DFT results

Ir(111) with a quarter monolayer of O adsorbed at fcc hollows in a (2×2) pattern, C atom (bonded to 3 H and Si; one of 3 alike) of intact adsorbed SiMe3Cl, surface coverage 0.98 nm⁻² by RPBE ΔSCF on r2SCAN+rVV10 geometries (remark: not checked against measurements; at best metastable, as a reacted form is lower; the hole is probably overscreened in this small cell) -> core-level C 1s binding-energy shift (relative to C bonded to 3 H and Si in gaseous SiMe3Cl, after adding the adsorbate-free surface's work function) -0.44 eV
gas-phase reaction SnH3(tBu) → SnH4 + Me2C=CH2 by transition-state theory on ωB97M(2)//PBE0-D3(BJ) (remark: not checked against measurements) -> log10 of the high-pressure rate constant in s⁻¹ (200 °C) -25.3, log10 of the high-pressure rate constant in s⁻¹ (300 °C) -18.5, log10 of the high-pressure rate constant in s⁻¹ (400 °C) -13.7
gaseous SnH3(NHMe), name: trihydrido(methylamido)tin by binary-encounter-Bethe (BEB) theory on Hartree-Fock orbitals with an ωB97M-V threshold (remark: not checked against measurements) -> peak total electron-impact ionization cross section 10.4 Å², electron energy at the peak of the ionization cross section 67 eV
c-HfO2 (110) slab in vacuum (Fm-3m, 8 cation layers), 2 H2O adsorbed on each surface per 36 Å² cell by LDA on r2SCAN+rVV10 geometries (remark: not checked against measurements) -> energy of the crystal that it was cut from relative to the bulk monoclinic (P21/c) phase 166.0 meV per cation
aqueous conversion of [Hg(C5H7O2)(H2O)]⁺ (linear, singlet, ligand bound by 1 C) to [Hg(C5H7O2)(H2O)3]⁺ (seesaw, singlet, ligand bound by 1 C), balanced by liquid water; ligand, in any protonation state: acetylacetonate by PBE0-D3(BJ)/SMD//B3LYP-D4 with no outer waters (remark: not checked against measurements) -> standard Gibbs energy change at 25 °C 6.3 kJ/mol
formation of the NI⁺/O⁻ ion pair in electron collisions with free NOI molecules by B2GP-PLYP-D3(BJ)//ωB97X-D3(BJ) (remark: not checked against measurements) -> thermochemical threshold energy at 0 K 14.01 eV
Si dangling bond (backed by three C) with added H near the interface of nitrided SiO2 on the polar faces of 4H-SiC, 0.7 Å into the 4H-SiC from interface 1, the Si face, (0001), of 4H-SiC against nitrided SiO2 by r2SCAN (remark: one site in one model; a lower structure may be missing; the same calculation in HSE06 missed its lab check) -> binding energy (positive if bound) relative to interstitial H 4.9 Å into the 4H-SiC (Fermi level at the VBM of 4H-SiC) 1.50 eV, binding energy (positive if bound) relative to interstitial H 4.9 Å into the 4H-SiC (Fermi level at mid-gap of 4H-SiC) 3.87 eV, binding energy (positive if bound) relative to interstitial H 4.9 Å into the 4H-SiC (Fermi level at the CBM of 4H-SiC) 2.57 eV
(10-10)-oriented AlN whose outermost Al atoms each carry one NH2 and whose outermost N atoms each carry one H, Al atom (in C3H9AlNO; bonded to O and N, and to 2 N of the surface) of the adsorbed product of the step N-AlMe(OiPr)* + NH3 → N-Al(NH2)(OiPr)* + CH4 (earlier: AlMe2(OiPr) monomer binds at N-H and loses Me as CH4), surface coverage 1.08 nm⁻² by PBEsol ΔSCF on r2SCAN+rVV10 geometries (remark: not checked against measurements; the product may have lower forms) -> core-level Al 2p3/2 binding-energy shift (relative to Al bonded to O and 2 C in gaseous AlMe2(OiPr)) -1.88 eV
dissociation of adsorbed SiBr3N(CH3)2 into adsorbed N(CH3)2 and SiBr3 on the Si-terminated (112) surface of tetragonal WSi2 by RPBE//rev-vdW-DF2 (remark: not checked against measurements) -> reaction energy (each species adsorbed separately) -1.49 eV
a-SiO2 with a surface OH coverage of 4.1 per nm², reaction O-H* + Ru(EtCp)2 → O-Ru(EtCp)* + EtCpH (Ru(EtCp)2 = bis(ethylcyclopentadienyl)ruthenium) at a full inhibitor layer of butyl(dimethylamino)dimethylsilane (bound by SiMe2(nBu)(NMe2) + H* → SiC6H15* + C2H7N; 2.1 per nm²), supercell area 1.45 nm², p_gas = 10 Pa by transition-state theory on HSE06-D3(BJ)//r2SCAN+rVV10 (remark: not checked against measurements; one patch of a glass that a learned potential made; the separated products may be too high; the slab has a lower form; with estimated vibrations) -> Arrhenius activation energy of desorption of the gaseous product (250 °C) 0.64 eV, log10 of the rate constant of desorption of the gaseous product in s⁻¹ (250 °C) 11.6
gas-phase dissociative ionization e⁻ + GeH2(py) → GeH(py) + H⁺ + 2 e⁻, py: pyridine by r2SCAN-D4//ωB97X-D3(BJ) (remark: not checked against measurements) -> thermochemical threshold energy at 0 K 16.29 eV
gaseous SiF2Cl, name: chlorodifluorosilyl radical by ωB97M-V//ωB97X-D3(BJ) -> Si 3s share of the orbital emptied by vertical ionization 34 %, Si 3p share of the orbital emptied by vertical ionization 29 %, Cl 3p share of the orbital emptied by vertical ionization 17 %, F 2p share of the orbital emptied by vertical ionization 14 %, share of the orbital emptied by vertical ionization that lies outside the free atoms' occupied shells 6 %, root-mean-square radius of the orbital emptied by vertical ionization 1.6 Å
oxygen interstitial (O_i) in amorphous In-Zn oxide with In:Zn = 2:1, peroxo species when q = 0, r(O–In) = 2.17, 2.18 Å and, for the partner atom, r(O′–In) = 2.14, 2.26 Å by DD-PBE0 (remark: a learned potential made the glass; not checked against measurements, and a related check on crystals missed; a single hole may be bound too weakly; one site in one model) -> effective correlation energy U -0.78 eV
Al5Mo (space group R-3c), 0.2 at.% excess Al by RPBE + dilute-defect thermodynamics (remark: the same calculation in r2SCAN missed its lab check on diffusion in compounds; a lower path may exist) -> effective activation energy at 300 °C of diffusion by the divacancy, formation plus migration (in the basal plane) 4.59 eV, effective activation energy at 300 °C of diffusion by the Mo interstitial, formation plus migration (in the basal plane) 7.34 eV
Cl loss from adsorbed SiClN(C(CH3)(NCH(CH3)2))(CH(CH3)2) to give SiN(C(CH3)(NCH(CH3)2))(CH(CH3)2)* and Cl* on the Si termination of NiSi2(111) by rev-vdW-DF2 (remark: this method missed its lab check) -> activation barrier from the adsorbed reactant 0.58 eV
amorphous gallium-zinc oxide (5:1 Ga:Zn), O atom (neighbours Ga at 1.89 Å (which has 4 O), Ga at 1.89 Å (3 O), Ga at 1.90 Å (4 O); 3.35 Å from the defect) at an O vacancy holding one H (charge 0; as H on metal; the missing O was bonded to 3 Ga; nearest metals Ga at 1.7 Å, Ga at 1.9 Å, Ga at 2.1 Å, Ga at 3.4 Å and Ga at 3.5 Å) by HSE06 on r2SCAN geometries (remark: a learned potential made the glass; it may ionize in a larger cell; this form is never the stable one in HSE06) -> net s spin on the atom (in its PAW sphere) 0.007 electrons, net p spin on the atom (in its PAW sphere) 0.024 electrons